Computed values

## Pca2_1 Hf₀.₅Zr₀.₅O₂ (100) slab in vacuum (6 cation layers), polar c axis, alternating Hf and Zr planes, 2 O adsorbed as peroxide on each surface per 26 Å² cell
r2SCAN+rVV10 results
remark: not checked against measurements
mid-film polar off-centering as a proportion of bulk, measured along the bulk off-centering direction: 88 %
magnitude of the in-plane cation–anion polar displacement at the film center: 0.254 Å
cation off-centering with respect to the anion sublattice in the middle of the film, toward the positive face: 0.006 Å

## Pca2_1 HfO₂ (111) slab in vacuum (3 cation layers), in-plane variable-cell relaxation, area A taken as cut, bare surfaces, polar axis ∥ [001]
r2SCAN+rVV10 results
remark: not checked against measurements
mid-film polar off-centering as a proportion of bulk, measured along the bulk off-centering direction: 71 %
magnitude of the in-plane cation–anion polar displacement at the film center: 0.202 Å
cation off-centering with respect to the anion sublattice in the middle of the film, toward the positive face: 0.069 Å

## Pca2_1 ZrO₂ (111) slab in vacuum (3 cation layers), polarization along c, H₂O adsorbed on both sides, 4 per side per 46 Å² surface cell
r2SCAN+rVV10 results
remark: not checked against measurements
mid-film polar off-centering as a proportion of bulk, measured along the bulk off-centering direction: 70 %
magnitude of the in-plane cation–anion polar displacement at the film center: 0.200 Å
cation off-centering with respect to the anion sublattice in the middle of the film, toward the positive face: 0.067 Å

## unsupported w-AlN(112̄0) film (P6_3mc, 8 cation layers), pristine surface
r2SCAN+rVV10 results
remark: not checked against measurements
mid-film polar off-centering as a proportion of bulk, measured along the bulk off-centering direction: 101 %
magnitude of the in-plane cation–anion polar displacement at the film center: 0.596 Å
absolute value of the out-of-plane polar displacement u_OOP (cations relative to anions, slab centre): 0.000 Å

## unsupported w-ZnO(101̄0) film (P6_3mc, 6 cation layers), 2×1 surface unit cell, area 34 Å², HF adsorbed on both sides, 2 on each
r2SCAN+rVV10 results
remark: not checked against measurements
mid-film polar off-centering as a proportion of bulk, measured along the bulk off-centering direction: 100 %
magnitude of the in-plane cation–anion polar displacement at the film center: 0.623 Å
absolute value of the out-of-plane polar displacement u_OOP (cations relative to anions, slab centre): 0.000 Å

## unsupported w-GaN(101̄0) film (P6_3mc, 7 cation layers), pristine surface
r2SCAN+rVV10 results
remark: not checked against measurements
mid-film polar off-centering as a proportion of bulk, measured along the bulk off-centering direction: 100 %
magnitude of the in-plane cation–anion polar displacement at the film center: 0.643 Å
absolute value of the out-of-plane polar displacement u_OOP (cations relative to anions, slab centre): 0.000 Å